DFT results

Within r2SCAN+rVV10, perovskite SrTiO3 with 4 Sr replaced by Y and 4 Ti by Al in a supercell of 8 formula units (disorder modeled by one quasirandom supercell at zero stress) (remark: not checked against measurements) is found to have an energy relative to 0.5 perovskite SrTiO3 + 0.5 perovskite YAlO3 of 219.6 meV per formula unit.